With ωB97M-V//ωB97X-D3(BJ), we obtain for the gas-phase ion-pair formation e⁻ + n-C4H10 → CH3CHCH2CH3⁺ + H⁻ + e⁻ (parent molecule: butane) (remark: not checked against measurements) a thermochemical threshold at 0 K of 10.47 eV.
Calculations on the initial uptake of triethylaluminium after the inhibitor (dimethylamino)trimethylsilane (100 Pa; a full layer wherever it stays) on bare W(110) versus amorphous Si$_{3}$N$_{4}$ with 4.3 NH$_{2}$ and 4.3 NH per nm² (precursor at 10 Pa) with transition-state theory on rev-vdW-DF2//r²SCAN+rVV10 (no better than guessing on published processes) (remark: this method missed its lab check on sticking probabilities; first steps on ideal surfaces, not a film's selectivity; one patch of a glass that a learned potential made; the limits are for a further step that takes 1 s or no time; the slab has a lower form; this approach missed its lab check on selectivity; uptake on W(110) is rough) yield a lower limit of log10 of the uptake-rate ratio W(110)/Si$_{3}$N$_{4}$ at 250 °C of -8.3 and an upper bound for the uptake rate on W(110) relative to that on Si$_{3}$N$_{4}$, as log10, at 250 °C of -7.3.
Calculations on (CH3)2NNH2 adsorbed on F-precovered Ir(111) with 11.6 F atoms per nm² (periodic surface cell of 1.03 square nanometres) with rev-vdW-DF2 yield a sum of net atomic Bader charges over the adsorbate of 0.66 e, a work function shift upon adsorption of -1.83 eV and a largest harmonic frequency of the adsorbed species of 3202 cm⁻¹.
Calculations on the reaction [CH2O3S]H* + RuO4 → [CH2O3S]ORuO2(OH)* at a full inhibitor layer of methanesulfonic acid (bound by MeSO3H + NH2* → CH3SO3* + NH3; 3.4 per nm²) on amorphous Si3N4 with 4.3 NH2 and 4.3 NH per nm² (1.16 nm² cell, gas at 10 Pa) with transition-state theory on r²SCAN+rVV10 (remark: not checked against measurements; an unconfirmed saddle; its edge-sharing tetrahedra may be unusually reactive; one patch of a glass that a learned potential made; the slab has a lower form; with estimated vibrations) yield a log10(net TOF / s⁻¹) at 150 °C, without competing reactions of -14.3, a log10(net TOF / s⁻¹) at 250 °C, without competing reactions of -11.6 and a log10(net TOF / s⁻¹) at 350 °C, without competing reactions of -9.7.
With ωB97M-V/SMD//B3LYP-D4, we obtain for Si-N bond breaking by 2 HF (aqueous, Si3N4 cluster model SiF$_{3}$-NHSiH$_{3}$) (3 further explicit waters, etchant at 1 mol/L, its parts already together, associative path) (remark: this method missed its lab check; rough, as its top isn't a saddle; ωB97M-V's Si-N barriers are far below those from measured etch rates) a gas-phase electronic component of the free-energy barrier at 25 °C of 100.2 kJ mol⁻¹, a ΔΔG‡_solv (continuum model, 25 °C) of -37.6 kJ mol⁻¹, a ΔZPE‡ at 25 °C of -14.5 kJ mol⁻¹, a ΔH$_{therm}$ contribution to ΔG‡(25 °C) of 3.8 kJ mol⁻¹ and a -TΔS term in the Gibbs free energy barrier at 25 °C of -9.2 kJ mol⁻¹.
Calculations on Sn on Si's site next to interstitial O in alpha-quartz SiO2 (P3221) (charge +2, spin 1, about C1 symmetry, nucleus: O with 2 Si at 1.61 to 1.62 Å, 2.59 Å from the atom with the most spin) with HSE06 yield a smallest-magnitude principal value of the ¹⁷O hyperfine tensor of 0.29 MHz, a ¹⁷O principal hyperfine coupling constant (middle by magnitude) of 0.36 MHz, a ¹⁷O principal hyperfine coupling constant (largest in magnitude) of -3.34 MHz and an A$_{iso}$^core(¹⁷O) of 0.69 MHz.
With scalar-relativistic PBE0, we obtain for the Mn–Nb pair (neutral atoms, isolated) (lowest electronic state found, relative to the separate atoms) (remark: not checked against measurements) a V(r = 0.6 Å) of 941.8 eV, a V(r = 0.7 Å) of 524.8 eV, a V(r = 0.8 Å) of 288.7 eV, a V(r = 0.9 Å) of 162.8 eV, a V(r = 1 Å) of 93.41 eV and a V(r = 1.1 Å) of 53.48 eV.
With HSE06 on r²SCAN+rVV10 geometries, we obtain for Hf$_{0.5}$Zr$_{0.5}$O$_{2}$ (polar orthorhombic Pca2₁) doped with Er on 6.25% of the cation sublattice and charge-balanced by vacancies on 1.56% of O sites (stress-free, one quasi-random Hf15Zr15Er2O63 cell, uniform polarization reversal with the polar and spacer layers swapping roles) (remark: not checked against measurements) a polarization switching barrier of 46.5 meV per formula unit.
With B2GP-PLYP-D3(BJ)//ωB97X-D3(BJ), we obtain for the gas-phase dissociative ionization e⁻ + WF5(NEtMe) → WF5⁺ + NEtMe + 2 e⁻ (remark: not checked against measurements) a thermochemical threshold at 0 K of 12.34 eV.
With DD-PBE0 on HSE06 geometries, we obtain for Fe on Al's site in α-Al2O3 (R-3c) (charge +1, spin 1, about C1 symmetry, nucleus: O with 1 Fe at 1.84 Å and 3 Al at 1.90 to 2.05 Å, 1.84 Å from the atom with the most spin) an isotropic hyperfine interaction with the oxygen-17 nucleus of -1.42 MHz, an anisotropic part b of the ¹⁷O hyperfine interaction (A∥ = a$_{iso}$ + 2b) of 5.82 MHz, a ¹⁷O nuclear quadrupole coupling e²Qq/h of -5.18 MHz and a net unpaired spin inside the atomic Voronoi polyhedron of 0.014 electrons.
With r²SCAN+rVV10, we obtain for a surface N atom (bonded to H and Ga, and to Si of the adsorbate; accepting an H bond from N, donating an H bond to N; 0.1 Å above the adsorbate-free surface's top heavy atom) beside the adsorbed product of the step N-H* + SiMe3(NMe2) → N-SiMe3* + HNMe2 on GaN(10-10) fully covered with Ga-NH$_{2}$ and N-H groups (one NH$_{2}$ per top Ga, one H per top N) (coverage 1.01 per nm²) (remark: the product may have lower forms) a nitrogen–hydrogen bond length of 1.02 angstrom, a nitrogen–gallium bond length of 1.89 angstrom, a substrate–adsorbate bond distance d(N–Si) of 1.74 angstrom, a hydrogen-bond distance to the H of the donor N–H group of 2.34 angstrom and a H···A contact length of the donated hydrogen bond (A = N) of 2.39 angstrom.
With RPBE on r²SCAN+rVV10 geometries, we obtain for single Cr atom on freestanding pristine monolayer MoS$_{2}$ in the 1H phase (remark: the same calculation in r2SCAN+rVV10 missed its lab check) a binding energy at the most stable site, relative to the free atom (positive = bound) of 0.83 eV and a transition-state energy for penetration relative to the free atom of 1.80 eV.
Calculations on zirconium incorporated on the bismuth sublattice (ZrBi) in BiSbTe$_{3}$ (P2/m, monoclinic) (an ordered alloy) with r²SCAN+rVV10 with HSE06 band edges + a hydrogenic model with r²SCAN's band mass (remark: an unsure finite-size correction; spin-orbit coupling matters here, and is left out; less sure for a partly filled d or f shell; this method missed its lab check) yield a transition level ε(+/0) measured from the VBM of 0.60 eV and a transition level ε(+/0) measured down from the CBM of 0.00 eV.
With r2SCAN, we obtain for an O atom (bonded to 4 Zn at 1.89 to 2.19 Å) in In-Ga-Zn oxide (amorphous, 1:1:4 metal atomic ratio) (defect-free, quenched sample 3) (remark: such values missed their lab check; a learned potential made the glass; the sign means little, as η is near 1) a ¹⁷O quadrupolar coupling constant C_Q of -2.68 MHz and an electric-field-gradient (EFG) asymmetry η of 0.92.
Calculations on an O atom (bonded to 3 In; 2.89 Å from the defect) at interstitial H (charge +1; as a hydroxyl; nearest metals Ga at 2.4 Å, Ga at 2.6 Å, In at 2.7 Å, In at 2.8 Å and Ga at 2.9 Å) in amorphous phase of InGaZnO$_{4}$ (270 K/ps quench) with HSE06 on r²SCAN geometries (remark: such values missed their lab check; a learned potential made the glass) yield a ¹⁷O quadrupolar coupling constant C_Q of 4.66 MHz.
Calculations on the (10-10) IDB* in InN (indium mononitride) (P6$_{3}$mc, hexagonal) (with 10×10²⁰ free electrons per cm³) with HSE06 on r²SCAN geometries (remark: not checked against measurements; the cell has little or no gap) yield a planar fault energy of 199 mJ/m².
Calculations on an C guest atom in an interstitial hole of the asymmetric 86° (8 -9 1 5)/(4 -3 -1 -15) grain boundary of A3 (hcp) Ru (site ranked 3 of 84 from the most stable by a learned potential, 0.97 solute atoms per nm²) with r2SCAN (remark: not checked against measurements) yield a binding energy relative to the solute's most stable bulk Ru site, negative when bound of -1.37 eV.
Calculations on CH$_{3}$CH$_{2}$CH$_{2}$(ads) → CH$_{3}$CH$_{2}$CH(ads) + H(ads) on C54-TiSi$_{2}$(131) (Si/Ti termination, a < b < c) with optB88-vdW//rev-vdW-DF2 (remark: not checked against measurements) yield a reaction energy with each species adsorbed separately of -0.03 eV.
With r²SCAN with HSE06 band edges, we obtain for chromium incorporated on the magnesium sublattice (CrMg) in MgO (magnesium monoxide) (remark: this method missed its lab check) a lowest stable charge state q of 0.00 e.
Calculations on a C atom (bonded to 2 H and 2 C; 1.7 Å above the adsorbate-free surface's top heavy atom) of intact adsorbed 3-hexyne on p(2×1)-O/Mo(110) (0.5 ML, threefold hollow) (coverage 0.89 per nm²) with PBEsol ΔSCF on r²SCAN+rVV10 geometries (remark: its lab check passed, but had no case like this; a bond of the surface opens) yield a C 1s binding energy (referenced to the Fermi level, calibrated to one measured line) of 284.54 eV.
Calculations on an O vacancy near the interface of amorphous Al2O3 on amorphous InGa3Zn2O8 (3.9 Å into the amorphous InGa3Zn2O8 from interface 2, at a site bonded to 2 Ga + 1 Zn) with HSE06 (remark: one site in one model; the glass itself may hold the carrier; a lower structure may be missing; this method missed its lab check) yield an E$_{t}$ − E$_{v}$ (+2/0), a-InGa$_{3}$Zn$_{2}$O$_{8}$ of 2.62 eV, a trap level (+2/0) below E$_{C}$ of a-InGa$_{3}$Zn$_{2}$O$_{8}$ of 0.24 eV, an E$_{t}$ − E$_{v}$ (+2/0), a-Al$_{2}$O$_{3}$ of 2.22 eV and a trap level (+2/0) below E$_{C}$ of a-Al$_{2}$O$_{3}$ of 3.22 eV.
With ωB97M-V//ωB97X-D3(BJ), we obtain for the gas-phase silylation TiCl4 + SiH2Cl2 → Ti(SiHCl2)Cl3 + HCl (remark: not checked against measurements) a Δ$_{r}$H(298 K) of 147.7 kJ mol⁻¹, a reaction free energy ΔG at 100 °C and 1 bar of 148.3 kJ mol⁻¹, a reaction free energy ΔG at 200 °C and 1 bar of 149.8 kJ mol⁻¹, a reaction free energy ΔG at 300 °C and 1 bar of 151.4 kJ mol⁻¹ and a reaction free energy ΔG at 400 °C and 1 bar of 153.1 kJ mol⁻¹.
Calculations on a free-standing (111) slab of monoclinic (P21/c) ZrO$_{2}$ with 5 cation layers (with 1 × (O replaced by 2 Cl) on each face per 49 Å² cell) with r²SCAN+rVV10 (remark: not checked against measurements) yield an average net cation charge from Bader analysis in cation layer 1, counted from the termination with the higher vacuum level of 2.62 e, an average net cation charge from Bader analysis in cation layer 2, counted from the termination with the higher vacuum level of 2.67 e, an average net cation charge from Bader analysis in cation layer 3, counted from the termination with the higher vacuum level of 2.67 e, an average net cation charge from Bader analysis in cation layer 4, counted from the termination with the higher vacuum level of 2.67 e and an average net cation charge from Bader analysis in cation layer 5, counted from the termination with the higher vacuum level of 2.63 e.
With CCSD(T)//ωB97X-D3(BJ), we obtain for the gas-phase ion-pair process e⁻ + Rh(OH)$_{2}$ → Rh(OH)⁺ + OH⁻ + e⁻ (remark: not checked against measurements; a ground state's spin is unsure) a thermochemical threshold at 0 K of 9.98 eV.
Calculations on O interstitial in amorphous Ga-Zn-O (Ga:Zn = 2:1) (at a site where it rests at charge 0 as a peroxide ion, with O bonded to Ga at 1.94 Å, Ga at 1.96 Å, and O bonded to Ga at 1.89 Å, Zn at 2.33 Å) with HSE06 (remark: a learned potential made the glass; not checked against measurements, and a related check on crystals missed; a single hole may be bound too weakly; one site in one model) yield a transition level ε(0/-) measured down from the CBM of 1.71 eV, a transition level ε(-/2-) measured down from the CBM of 1.70 eV, a transition level ε(0/-) measured from the VBM of 1.18 eV and a transition level ε(-/2-) measured from the VBM of 1.20 eV.
Calculations on the gas-phase dissociative ionization e⁻ + Ru(allyl)2(cod) → Ru(allyl)2 + cod⁺ + 2 e⁻ (cod: 1,5-cyclooctadiene) with r²SCAN-D4//ωB97X-D3(BJ) (remark: not checked against measurements; a ground state's spin is unsure) yield a thermochemical threshold at 0 K of 10.66 eV.
Calculations on the gas-phase dissociation AsOF3 → AsOF2 + F with CCSD(T)//ωB97X-D3(BJ) (remark: not checked against measurements) yield a BDE(0 K) of 4.61 eV.
With r²SCAN+rVV10, we obtain for BH$_{3}$ adsorbate on a clean CoSi$_{2}$(111) substrate ending in a Si/Co/Si trilayer (coverage 0.91 per nm², intact) an adsorbate charge state from Bader charge analysis (net charge, electron gain negative) of -0.50 e and a Δφ upon adsorption of 0.15 eV.
Calculations on gaseous AsF3 (name: arsenic trifluoride) with ωB97M-V//ωB97X-D3(BJ) yield a vertical IP of 12.78 eV.
Calculations on the gas-phase reaction TePh2 → TePh + Ph with a collision-limit estimate on ωB97M-V//PBE0-D3(BJ) (remark: not checked against measurements) yield a common logarithm of an upper bound on the high-pressure-limit rate constant in s⁻¹ at 200 °C of -10.0, a common logarithm of an upper bound on the high-pressure-limit rate constant in s⁻¹ at 300 °C of -4.9 and a common logarithm of an upper bound on the high-pressure-limit rate constant in s⁻¹ at 400 °C of -1.3.
Calculations on the reaction H2O(g) → OH* + H* (dissociative adsorption) at the two atoms of the upper terrace's last dimer (bare Si and bare Si) on clean Si(001)-(2×1) surface with rebonded SB step edges (4.73 nm² cell) with transition-state theory on RPBE//r²SCAN+rVV10 (remark: r2SCAN+rVV10 missed its lab check on barriers; the steps were kept buckled, though a level form with spins is lower in some methods) yield a log10 of the reaction rate per free site in s⁻¹ from the gas at 1 Torr and 600 °C of 2.5, a log10 of the reaction rate per free site in s⁻¹ from the gas at 1 Torr and 800 °C of 2.5, a log10 of the reaction rate per free site in s⁻¹ from the gas at 1 Torr and 1000 °C of 2.6, a log10 k (s⁻¹) for barrier crossing from the adsorbed state, 400 °C of 10.2, a log10 k (s⁻¹) for barrier crossing from the adsorbed state, 600 °C of 10.8 and a log10 k (s⁻¹) for barrier crossing from the adsorbed state, 800 °C of 11.2.
With harmonic transition-state theory on RPBE//rev-vdW-DF2, we obtain for breakdown of Al(CH3)Cl2 already adsorbed on rhodium (211) into AlCl2* and CH3* a log10 k$_{f}$(200 °C) in s⁻¹ of 12.1, a log10 k$_{f}$(300 °C) in s⁻¹ of 12.2, a log10 k$_{f}$(400 °C) in s⁻¹ of 12.2, a log10 k$_{b}$ (s⁻¹ per site, unit coverages) at 300 °C of 7.3 and a log10 of the reaction probability per incident gas molecule at 300 °C of 0.0.